Computed values

Nb2RhPd in P4/mmm by r2SCAN => mean Bader charge (Nb) 0.96 e, mean Bader charge (Rh) -1.02 e, mean Bader charge (Pd) -0.91 e